A neutral S-on-Sn antisite in a sheet of SnS2 (36-atom cell) was studied in HSE06@PBE, where its calculated largest gap near EF equals 2.093 eV and its calculated energy gap between occupied and unoccupied states equals 2.093 eV.
HfWO4 (P21) was studied in SevenNet-0 (machine-learned potential), where its lowest optical-branch frequency at the BZ center (negative for an imaginary mode) equals 81.68 cm^-1.
A neutral Se vacancy (site 3 of 3) in β-Ga2Se3 (Cc) (30-atom cell, Se-rich) was studied in DFT-PBEsol (remark: doubtful: it includes the strain energy of another functional's geometry), where its formation enthalpy equals 2.7 eV.
The (100) facet of Zr3Ga2 (No. 127) (film thickness 3.6 Å) was studied in DFT-r2SCAN, where its electronic density of states near the Fermi level (within about 0.2 eV) equals 1.430 states/eV per atom.
The Mg_In defect in ordered In0.5Al1.5O3 (No. 146) (1 in every 4 substituted) was studied in PET-OMat-S+D3(BJ) (machine-learned potential), where its substitution energy E_sub equals -1.7 eV.
The (010) facet of ordered PbS0.8Te0.2 (No. 12) (film thickness 6.5 Å) was studied in PET-OMat-S (machine-learned potential), where its surface formation energy equals 0.5 J/m².
Within DFT-PBEsol, Bi2O2S (bismuth oxysulfide) (No. 139) is found to have a unit-cell edge length a of 3.819 Å and a lattice constant c of 11.91 Å.
A substitutional vanadium impurity at the Mo site in TiMoSe4 (No. 187) (1 in every 4 substituted) was studied in r2SCAN+D3(BJ), where its electronic density of states near the Fermi level (within about 0.4 eV) equals 0.389 states/eV per atom.
Within DFT-PBE, RhCuAl4 (No. 97) is found to have an electronic density of states near the Fermi level (within about 0.4 eV) of 0.405 states/eV per atom.
The Hf_Ta defect in ordered Ta0.5Nb0.5N (No. 187) (1 in every 9 substituted) was studied in r2SCAN+SOC, where its electronic density of states near the Fermi level (within about 0.4 eV) equals 0.208 states/eV per atom.
The (010) facet of AuAg (No. 59) (film thickness 12.1 Å) was studied in rSCAN, where its electron work function equals 4.7 eV.
Within DFT (LDA), a neutral Co interstitial in Co2NiSi6 (P-3m1) (36-atom cell) is found to have an electronic density of states near the Fermi level (within about 0.4 eV) of 0.250 states/eV per atom.
Within DFT-PBE, the (11-20) facet of ordered Ga0.5Al0.5N (No. 166) (film thickness 8.9 Å) is found to have an average distance from each atom to its closest neighbor of 1.971 Å, a height difference between the highest and lowest nuclei in the film of 7.292 Å and a minimum distance between any two atoms of 1.918 Å.
BN (Fmm2) was studied in optB88-vdW, where its E_form equals -1.4 eV per atom. In experiments on BN (hexagonal (graphite-like), P63/mmc), the formation enthalpy is -254 kJ/mol, or -1.32 eV/atom.
Ta2PbSiGe4 (No. 111) was studied in DFT-r2SCAN (remark: doubtful: the cell and its end members may not have kept one structure), where its mixing enthalpy with respect to P-43m Pb3SiGe4 and P-43m Ta3SiGe4 equals 2.935 meV atom⁻¹.
Within DFT-PBEsol, the Nb_Hf^× defect (site 1 of 3) in Hf3NbS8 (No. 10) (24-atom supercell, elemental reference states) (remark: doubtful: it includes the strain energy of another functional's geometry) is found to have a formation enthalpy of 2.0 eV.
Within DFT-PBE, the (010) facet of Mg2ZnO3 (No. 71) (film thickness 4.3 Å) is found to have an ionisation energy of 5.1 eV.
Within WC, the (100) facet of CoCu2 (No. 139) (film thickness 6.1 Å) (remark: doubtful: it includes the strain energy of another functional's geometry) is found to have a surface formation energy of 2.1 J/m².
A two-dimensional crystal of beta-lead(II) oxide (No. 57) (1L) was studied in PBE+D3(BJ), where its cleaving energy equals 0.4 J/m².
Within DFT (LDA), BaPd2P2 (No. 123) is found to have an electronic density of states near the Fermi level (within about 0.4 eV) of 0.384 states/eV per atom.
Within DFT-PBE, NbVP2 (No. 44) is found to have a unit-cell edge length a of 3.246 Å, a cell length b of 3.287 Å, a lattice constant c of 11.05 Å, a theoretical density of 5.796 g/cm3, an average distance from each atom to its closest neighbor of 2.450 Å and a minimum distance between any two atoms of 2.414 Å.
Within MACE-MPA-0 (machine-learned potential), the C_B defect (site 1 of 2) in YSc3B8 (No. 191) (1 in every 16 substituted) is found to have a substitution energy E_sub of 0.4 eV.
Within DFT-r2SCAN, Na2H6SeSO10 (P1) is found to have a CBM effective mass of 0.80 mₑ.
Within PBE+D3(BJ), a two-dimensional crystal of W2MoS3Se3 (No. 8) (2L) is found to have a cleaving energy of 0.6 J/m².
Ga4AlP2Sb3 (No. 1) was studied in DFT-PBE, where its calculated energy band gap equals 0.3 eV.
Within DFT-r2SCAN, the V_Re^× defect in MoReS2Te2 (No. 44) (simulation box of 24 atoms) is found to have an average nearest-neighbor outward relaxation at the defect site of -0.077 Å and a displacement d_max of the most displaced host atom of 0.232 Å.
Within DFT-PBE, a two-dimensional crystal of ZrSnSeS3 (remark: doubtful: it includes the strain energy of another functional's geometry) is found to have an E_mix (reference: ZrSnSe4 and ZrSnS4 sheets of the same type) of 7.518 meV atom⁻¹.
Within MACE-MPA-0 (machine-learned potential), the (11-20) facet of MnPdTe2 (No. 164) (film thickness 8.3 Å) is found to have a surface formation energy of 0.3 J/m².
Within DFT-PBE, a (11-20) film of TiS (about 8 Å thick, with O for the outermost S) is found to have an average distance from each atom to its closest neighbor of 2.246 Å, a vertical distance between the top and bottom atoms of 5.896 Å and a separation between a replacement atom and the closest atom in the rest of the thin film of 1.995 Å.
The Mg_Co^× defect in MgCoGeO4 (No. 74) (simulation box of 28 atoms) was studied in DFT-HSE06 (remark: doubtful), where its calculated largest gap near EF equals 3.312 eV.
Within DFT-PBE, the Ni_Co defect in V3Co (No. 223) (1 in every 8 substituted) is found to have an electronic density of states near the Fermi level (within about 0.4 eV) of 1.060 states/eV per atom.
Within DFT-PBEsol, the He_i^× defect in K2ZrO3 (potassium zirconate) (No. 62) (simulation box of 24 atoms) is found to have a calculated largest gap near EF of 3.863 eV and a calculated energy gap between occupied and unoccupied states of 3.863 eV.